Simulation summary

CH₃C(C)N* → CH₃CC* + N* on Co(0001) was studied in rev-vdW-DF2 (remark: not checked against measurements), where its energy of reaction with all species adsorbed separately equals -0.26 eV.

Within transition-state theory with Eckart tunneling on PW6B95-D3(BJ)//ωB97X-D3(BJ), the gas-phase ligand-exchange reaction WO₂Cl₂ + AlH₃ → WH(O)₂Cl + AlH₂Cl (remark: not checked against measurements; in ωB97M-V at 300 °C it's limited by collisions, so only an upper bound; overstated, as the saddle lies below the reactants) is found to have a log10 of the bimolecular rate constant in cm³/(molecule·s) at 100 °C (high-pressure limit) of -9.4, a log10 of the bimolecular rate constant in cm³/(molecule·s) at 200 °C (high-pressure limit) of -9.3, a log10 of the bimolecular rate constant in cm³/(molecule·s) at 300 °C (high-pressure limit) of -9.3 and a log10 of the bimolecular rate constant in cm³/(molecule·s) at 400 °C (high-pressure limit) of -9.2.

Within optB88-vdW//rev-vdW-DF2, the reaction HCl* → Cl* + H* on Al-terminated θ-CuAl2(001) precovered with 5.5 Cl per nm² (lateral cell area: 1.46 nm²) (remark: the same calculation in rev-vdW-DF2 missed its lab check on clean surfaces' barriers; an adsorbed state may be short-lived) is found to have an E<sub>TS</sub> − E<sub>IS</sub>, with the adsorbed reactant as initial state of 0.36 eV.

SiI<sub>3</sub>OCH<sub>3</sub>(ads) → SiI<sub>2</sub>OCH<sub>3</sub>(ads) + I(ads) on Si-terminated TaSi<sub>2</sub>(10-12) was studied in RPBE//rev-vdW-DF2 (remark: not checked against measurements; the surface itself rearranges), where its energy of reaction with all species adsorbed separately equals -1.16 eV.

A Ga atom (bonded to 4 O; 3.29 Å from the defect) at an O vacancy (charge +2; the missing O was bonded to 2 In and 2 Zn; nearest metals Zn at 1.8 Å, Zn at 2.1 Å, In at 2.3 Å, In at 2.7 Å and Ga at 3.3 Å) in amorphous In-Ga-Zn-O (In:Ga:Zn = 2:1:1) was studied in r²SCAN (remark: not checked against measurements; a learned potential made the glass; includes a lasting rearrangement of the glass; without the cell's charged background, about 0.2 eV higher per unit of positive charge; with the core hole its sign may differ), where its initial-state chemical shift of the Ga 1s binding energy from its mean in the defect-free film equals -0.29 eV and its ΔE<sub>B</sub>(Ga 1s, initial state) with respect to the same site in the defect-free cell equals 0.02 eV.

Within PBE0-D3(BJ)/SMD//B3LYP-D4, the wet-etch step in which aqueous HF and H<sub>3</sub>O⁺ together break the Si-O bond of the SiGe oxide model Si(OH)<sub>3</sub>-OGe(OH)<sub>3</sub> (3 extra explicit H2O, [preassociated etchant] = 1 M, associative mechanism) (remark: this method missed its lab check; the change with temperature is unreliable) is found to have a log10 of the reaction rate per bond in 1/s from the Eyring equation at 80 °C with the preassociated etchant complex at 1 M of 2.7.

perovskite (SrTiO<sub>3</sub>)_4 containing 3 substitutional Ba at Sr positions (lowest arrangement found, (110) film at 0% biaxial strain, space group Pm) was studied in GGA-PBEsol (remark: not checked against measurements; for one orientation of the dopants), where its E(strained) − E(stress-free) equals -0.2 meV per formula unit and its ½(σ<sub>11</sub> + σ<sub>22</sub>) in the film plane (positive when tensile) equals 0.2 GPa.

Within r2SCAN+rVV10//rev-vdW-DF2, the reaction Ru(CH3)Cp(CO)2* + O* → Ru(CH2)Cp(CO)2* + OH* on Ru(0001) (remark: the same calculation in rev-vdW-DF2 missed its lab check) is found to have a ΔE‡ from the separately adsorbed reactants of 1.38 eV.